Computed values

DFT-r2SCAN run on amorphous InGaZnO4, O atom (bonded to 1 In and 2 Ga; 2.55 Å from the defect) at an O vacancy holding one H (charge -1; as H on metal; the missing O was bonded to 3 In and 1 Ga; nearest metals In at 1.6 Å, In at 1.8 Å, In at 2.2 Å, Zn at 3.5 Å and Ga at 3.6 Å) (remark: not checked against measurements; a learned potential made the glass; metals trap two of the electrons, and in HSE06 such forms are almost never as stable as charge +1; without the cell's charged background, about 0.2 eV higher per unit of positive charge; with the core hole its sign may differ) finished: initial-state O 1s core-level binding energy shift relative to the O average in the defect-free film = -0.16 eV, initial-state contribution to the O 1s binding energy shift, referenced to the same atom with no defect present = 0.15 eV